crystal; symmetry; theory; hole mass 10° off [101] [m₀]; m*h,b [m₀]; hole mass 3° off [10−1] [m₀]
monoclinic Mn6OF11; Cm; r2SCAN+U; 3.5; 6.7; 8.1